Computed values

formula, symmetry, case, measured, method, remark, E_f [eV atom⁻¹]
BaPdO2, P4/mmm, -, -, LDA, -, -1.99
MgCu4Sn, "F-43m, cubic", -, -, rSCAN, doubtful: it includes the strain energy of another functional's geometry, -0.11
TiPdNi2Si8, "Cmmm, orthorhombic", -, -, GGA-PBEsol, -, -0.33
ordered Ta0.5Nb0.5As, "Imm2, orthorhombic", -, -, r²SCAN, -, -0.72
ordered Ge0.5Si0.5C, "R3m, rhombohedral", -, -, GGA-PBE, -, 0.30
NbCu, "P-6m2, hexagonal", -, -, GGA-PBEsol, -, 0.24
ordered SnS1.5Se0.5, -, two-dimensional crystal, -, MACE-MPA-0 (machine-learned potential), -, -0.37
Ga2AlSb3, I-4m2, -, -, PW91, doubtful: it includes the strain energy of another functional's geometry, -0.18
Ta2O5 (tantalum pentoxide), "Cmmm, orthorhombic", -, Ta2O5 (phase not stated): formation enthalpy = -2040 kJ/mol (298 K), LAK, doubtful: it includes the strain energy of another functional's geometry, -3.21
Gd2Au6Zn3, "R-3c, rhombohedral", -, -, PBE+U, -, -0.54
ZrIr3B2, P6/mmm, -, -, optB88-vdW, doubtful: it includes the strain energy of another functional's geometry, -0.55
ZnBi2TiO6, "P4/mmm, tetragonal", -, -, SevenNet-0 (machine-learned potential), -, -1.61
Li2TaNbO6, "R-3, rhombohedral", -, -, GGA-PBEsol, -, -2.68
MgGe2SnTe5, P3m1, -, -, rev-vdW-DF2, -, -0.24
YAlO3 (yttrium orthoaluminate), "Imma, orthorhombic", -, "YAlO3 (perovskite, Pnma): formation enthalpy = -1813.4 kJ/mol (298 K)", r²SCAN, -, -3.62
ordered Co2Sn0.5Ge0.5, "P-6m2, hexagonal", -, -, MACE-MPA-0 (machine-learned potential), -, 0.05
HfSnS4, "I-4, tetragonal", -, -, MACE-MPA-0 (machine-learned potential), -, -0.76
Fe3Pt2Ni3, "P4mm, tetragonal", -, -, PET-OMat-S (machine-learned potential), -, -0.14
TaSn2Se6, "P-3m1, trigonal", -, -, LDA, doubtful: it includes the strain energy of another functional's geometry, -0.45
Sn4SeSTe2, P4/mmm, -, -, r²SCAN, -, -0.27
La4AgVO8, "Cmmm, orthorhombic", -, -, PBE+U, -, -3.01
β-stannous fluoride, -, -, "SnF2 (monoclinic, C2/c): formation enthalpy = -649 kJ/mol, or -2.24 eV/atom", GGA-PBEsol, -, -2.28
Ba2ScTaO6, "P4/mmm, tetragonal", -, -, GGA-PBE, -, -3.13
MnAlF5, "Cmcm, orthorhombic", -, -, PBE+U, -, -3.49